Calculated properties

Within r2SCAN, Fe₁₁Co₅ (space group P4/mmm, tetragonal) is found to have a largest atomic moment of 2.92 μB, a magnetisation of 2.47 T, a size of the spin polarisation at Fermi level of 33 % and a lead of parallel spins over the best other order of 101 meV per magnetic atom.
Ti₅MoN₆ (space group C2/m, monoclinic) was studied in r2SCAN, where its density equals 6.07 g/cm³, its energy above competing phases equals 33 meV/atom, its cohesive energy equals 6.49 eV/atom and its states at Fermi level equals 0.44 per eV per atom.
NiRhSb6 (space group C2/m) was studied in r2SCAN, where its elongation of the equilibrium shape equals 1.01, its flatness of the equilibrium shape equals 1.004, its share of the equilibrium shape on its main form of face equals 18 %, its mean surface energy of the equilibrium shape equals 0.70 J/m², its formation energy of a 5 nm particle equals -0.131 eV per atom and its sphericity of the equilibrium shape equals 0.93.
Ca9Si5 (space group P63/m) was studied in r2SCAN, where its magnetic moment equals 0.00 μB per atom.
Interstitial Zn in SrCa3O4 (space group Pm-3m) was studied in the study of a defect (r²SCAN, against HSE06's band edges), where its defect's formation energy in mid-gap, under the growth that favours it equals 3.54 eV and its interstitial's formation energy in mid-gap, from its element equals 3.51 eV.
Within r²SCAN+rVV10, the (210) surface of pyrite-type GeN2 (space group Pa-3) is found to have a surface energy of 2.94 J/m².
Within r²SCAN+rVV10, ordered CdSe₀.₈S₀.₂ (space group Imm2, orthorhombic) is found to have a shear modulus of 15 GPa and a Young's modulus of 41 GPa.
Within r2SCAN, interstitial Cl in MnFe14Si (space group Cmmm) is found to have a binding energy of one added Cl atom of -3.65 eV, a volume that one added Cl atom takes up of 22.6 Å³ and a change of the cell's net moment with one Cl atom added of 1.69 μB.
Within r2SCAN, Sc₂SbS(210) (space group Pnma, orthorhombic) is found to have a work function of 3.55 eV.
Lu₂NiIn₂Sn₄ (space group Cmmm, orthorhombic) was studied in r2SCAN, where its volume equals 23.2 Å³ per atom.
LiPd2Cu5 (space group Pbam) was studied in r2SCAN, where its surface energy of the lowest termination of the easiest face equals 1.26 J/m².
Within r2SCAN, barium tetragermanate (BaGe₄O₉) (space group P321, trigonal) is found to have a bulk modulus of 99 GPa.
Ca3Bi8MgSn4O24 (space group R3) (no spin) was studied in HSE06, where its calculated band gap equals 4.28 eV.
Within HSE06, Ca₂Sb₂O₅ (space group P2₁/m, monoclinic) is found to have a calculated least direct gap of 3.08 eV, a calculated band gap with spin-orbit coupling of 2.85 eV, a density of 4.33 g/cm³ and an energy above competing phases of -29 meV/atom.
Within HSE06, magnesium nitrate (Mg(NO₃)₂) (space group Pa3̄, cubic) is found to have a calculated band gap of 5.95 eV.
In₂GeSe (space group P2₁/m, monoclinic) was studied in r²SCAN+rVV10, where its calculated band gap equals 0.00 eV.